First-principles data

Task: estimate the DFT (PBEsol) result for the band of the scissor of CH2 bonded to C and N (mixed with the antisymmetric deformation of CH3 bonded to N; antisymmetric deformation of CH3 bonded to C; 2 modes per cell) at the reacting site after the step N-H* + Hf(NEtMe)4 → N-Hf(NEtMe)3* + HNEtMe on (101) surface of α-cristobalite SiO2 with 4.9 NH2 groups per nm² (cell area 1.6 nm²) (remark: such values missed their lab check in r2SCAN+rVV10; one of several forms of this termination; the product may have lower forms).
Answer: intensity-weighted ⟨ν̃_harm⟩ 1427 1/cm